r2SCAN with HSE06 band edges predicts that a B-site vacancy (V_B) in calcite-type BInO3 [R-3c, rhombohedral] (remark: further charges may be stable) has a zero-phonon energy for hole capture at a centre of charge -1 of 2.56 eV, a dFC (hole capture, initial charge state -1) of 1.47 eV, a peak photon energy emitted if hole capture by the -1 charge state is radiative of 1.09 eV and an emission linewidth at 300 K for hole capture by the -1 charge state of 0.70 eV.
r2SCAN with HSE06 band edges gives a P-site vacancy (V_P) in CdGe2P4Zn [I-4, tetragonal] a zero-phonon line for electron capture in charge state 0 of 1.10 eV, a reorganization energy for electron capture by the q = 0 defect of 0.23 eV, a mean phonon energy of the q → q − 1 electron-capture transition with q = 0 of 27 meV, a lower bound on the HR factor for electron capture at charge 0 of 8.6, a classical ΔEb for nonradiative electron capture at charge 0 of 0.80 eV and a PL peak position for radiative electron capture by the 0 charge state of 0.86 eV.